First-principles data

Crystal, Space group, System, Method, BEEF-vdW energy relative to the mixture of competing phases [meV/atom]
Y2PdAg, Fm-3m, compare: mixture, BEEF-vdW against the same mixture, 24